Simulation summary

PBEsol+D3(BJ) run on Ga2Al3PN4 in R3m, no. 160 finished: average DOS within approximately ±0.2 eV of the Fermi level = 0.100 states/eV per atom
r2SCAN+D3(BJ)-ATM run on Cu2PS4 in I-42m, no. 121, (001)-plane biaxial strain: -1.2% finished: average DOS within approximately ±0.2 eV of the Fermi level = 0.856 states/eV per atom, strain energy = 0.339 meV/atom, average in-plane normal stress (+ tensile, − compressive) = -0.268 GPa
DFT (PBEsol) run on intermetallic Nb5Cu in P4/mmm, no. 123 finished: average DOS within approximately ±0.2 eV of the Fermi level = 1.001 states/eV per atom, directionally averaged bare plasma frequency = 5.970 eV, in-plane Drude plasma frequency = 6.402 eV, intraband plasma frequency ω_p (E ∥ c) = 4.994 eV, orientationally averaged ρλ figure of merit = 7.112 10⁻¹⁶ Ω m², basal-plane ρλ = 6.067 10⁻¹⁶ Ω m²
DFT (PBEsol) run on intermetallic V2Ru3Zn in P4/mmm, no. 123, -1.6% uniaxial deformation along [001] finished: average DOS within approximately ±0.2 eV of the Fermi level = 0.670 states/eV per atom, strain energy = 2.845 meV/atom, uniaxial stress (+ tensile, − compressive) = -4.242 GPa
DFT (r2SCAN) run on Sn2GeSi5 in P3m1, +1.6% biaxial strain in the (0001) plane, other dimensions held finished: lowest zone-center optical phonon frequency (negative if imaginary) = 50.66 cm^-1
r2SCAN+rVV10 run on CsMg2Cd2P3 in R-3m finished: ΔE_f = -0.56 eV atom⁻¹
DFT (r2SCAN) run on rubidium yttrium indium fluoride (RbYIn2F6) in R3, no. 146, under 6 GPa pressure finished: lowest zone-center optical phonon frequency (negative if imaginary) = 66.46 cm^-1
BLYP run on β-V2N in P-31m finished: average DOS within approximately ±0.2 eV of the Fermi level = 0.566 states/eV per atom
r2SCAN+D3(BJ)-ATM run on ScAlPAs in R3m, no. 160 finished: ΔE_f = -0.86 eV atom⁻¹
DFT-LDA run on aluminium monotelluride in Fm-3m, no. 225, +0.75% uniaxial deformation along [001] finished: volume = 23.8 Å³/atom
DFT (PBEsol) run on aluminium thiophosphate in I-4, no. 82 finished: harmonic mean of the directional hole effective masses = 0.874 m₀, G_H = 16.35 GPa, E_VRH = 40.21 GPa, C11 = 46.30 GPa, C12 = 1.49 GPa
PET-OMat-S (machine-learned potential) run on intermetallic MnAl2 in P4/mmm, no. 123 finished: volume = 16.0 Å³/atom
AM05 run on MgGa2SiSb4 in I-42m, no. 121 finished: ΔE_f = -0.06 eV atom⁻¹
optB88-vdW run on indium gallium aluminum phosphide (InGa3AlP5) in Imm2, no. 44 (remark: doubtful: it includes the strain energy of another functional's geometry) finished: ΔE_f = -0.44 eV atom⁻¹
HSE06+BSE run on potassium carbodiimide in C2/m, no. 12 finished: E_b (lowest direct exciton) = 1.119 eV, refractive index at 589 nm including excitonic effects = 1.827
DFT (PBEsol) run on TaTi3C2N2 in P3m1, no. 156 finished: C33 = 631.1 GPa, C44 = 130.6 GPa, ν_VRH = 0.244, aggregate compressional wave velocity V_P = 8.106 km s⁻¹, polycrystalline shear wave velocity = 4.716 km s⁻¹, θ_D from the mean sound velocity = 714.3 K
r2SCAN+rVV10 run on titanium tin tantalum selenide (TiSnTaSe6) in P3m1, no. 156 finished: lowest zone-center optical phonon frequency (negative if imaginary) = 19.23 cm^-1
DFT (PBEsol) run on magnesium metastannate in Pnma, no. 62 finished: mass density = 5.747 g/cc, mean NN distance = 2.042 Å, unit-cell parameter a = 5.409 Å, b lattice parameter = 7.738 Å, length of lattice vector c = 5.275 Å, mean bond length between the Mg site and its 8 nearest neighbours = 2.388 Å
hybrid DFT (HSE06) run on BaCaOTe in P63mc finished: ΔE_f = -2.19 eV atom⁻¹
PET-OMAD-S (machine-learned potential) run on lithium palladium hydride (Li2PdH6) in Fm-3m, no. 225 finished: lowest zone-center optical phonon frequency (negative if imaginary) = -385.5 cm^-1
DFT (r2SCAN) run on copper arsenide (Cu5As) in Cmmm, no. 65 finished: θ_D from the mean sound velocity = 327.9 K
DFT (r2SCAN) run on Mg2Cd4S3Se3 in P3m1, no. 156, (0001)-plane biaxial strain: +1% finished: ε_zz (z normal to the (0001) plane) = -0.921 %
hybrid DFT (HSE06) run on lithium barium antimonide (LiBaSb) in P63/mmc, no. 194 finished: calculated E_g (direct) = 1.454 eV
DFT (r2SCAN) run on intermetallic Ca2ZnNi2 in Immm, no. 71 finished: ΔE_f = -0.20 eV atom⁻¹